DFT results

| crystal | symmetry | system | theory | remark | result |
|---|---|---|---|---|---|
| Al2Pt | Fm-3m, No. 225 | interstitial nitrogen (N_i) diffusion | r2SCAN+rVV10 on rescaled r2SCAN geometries | not checked against measurements; a lower, broken-up form of the interstitial isn't counted | migration barrier for 3D diffusion without ZPE correction 0.54 eV; ZPE-corrected 3D migration barrier (ZPE from r2SCAN) 0.52 eV |
| Pd | Fm-3m, No. 225 | interstitial nitrogen (N_i) diffusion | r2SCAN+rVV10 on rescaled r2SCAN geometries | the same calculation in r2SCAN missed its lab check on diffusivities; run without spin, though r2SCAN would give the crystal moments | migration barrier for 3D diffusion without ZPE correction 0.99 eV; ZPE-corrected 3D migration barrier (ZPE from r2SCAN) 0.99 eV |
| Mo3Si | Pm-3n, No. 223 | interstitial hydrogen (H_i) diffusion | RPBE on rescaled r2SCAN geometries | not checked against measurements | migration barrier for 3D diffusion without ZPE correction 0.33 eV; ZPE-corrected 3D migration barrier (ZPE from r2SCAN) 0.26 eV |
| Nb | Im-3m | H migration by the interstitial mechanism | RPBE on rescaled r2SCAN geometries | the same calculation in r2SCAN missed its lab check on activation energies | migration barrier for 3D diffusion without ZPE correction 0.15 eV; ZPE-corrected 3D migration barrier (ZPE from r2SCAN) 0.10 eV |
| NiSi | Pnma, No. 62 | interstitial sulfur (S_i) diffusion, host Ni pushed off its site and replaced by S in the relaxed initial state | PBEsol on rescaled r2SCAN geometries | not checked against measurements; the small cell strains the saddle, raising its energy; an unconverged hop may be higher; a lower path may have been missed | migration barrier for 3D diffusion without ZPE correction 1.55 eV; ZPE-corrected 3D migration barrier (ZPE from r2SCAN) 1.54 eV |
| TiSi | Pnma | N migration by the interstitial mechanism | r²SCAN | not checked against measurements | migration barrier for 3D diffusion without ZPE correction 1.48 eV; migration energy for three-dimensional diffusion including zero-point energy 1.47 eV |
| TaC | Fm-3m, No. 225 | interstitial oxygen (O_i) diffusion | r2SCAN+rVV10 on rescaled r2SCAN geometries | not checked against measurements | migration barrier for 3D diffusion without ZPE correction 0.94 eV; ZPE-corrected 3D migration barrier (ZPE from r2SCAN) 0.90 eV |
| Ir | Fm-3m, No. 225 | interstitial boron (B_i) diffusion | RPBE on rescaled r2SCAN geometries | the same calculation in r2SCAN missed its lab check on diffusivities | migration barrier for 3D diffusion without ZPE correction 2.22 eV; ZPE-corrected 3D migration barrier (ZPE from r2SCAN) 2.20 eV |